Computed values

| compound | symmetry | case | theory | result |
|---|---|---|---|---|
| W₇Se₆S₈ | P6̄2c, #190 | - | r2SCAN+rVV10 | shear modulus 24 GPa; modulus of elasticity 62 GPa |
| ordered Ta₂.₅Nb₀.₅Re₂ | P4/mmm, #123 | (105) surface plane | r²SCAN | specific surface energy 3.19 J/m^2 |
| NbMnB₄ | P6/mmm, #191 | - | r²SCAN | total magnetic moment per atom 0.47 μB per atom |
| Ca₂N | R3̄m, #166 | (0001) surface plane | r²SCAN | specific surface energy 0.50 J/m^2 |